{"formula": "Al2Ga4P2As3Sb", "sg": "Cm", "xc": "HSE06@PBE", "theoretical energy band gap [eV]": 1.14}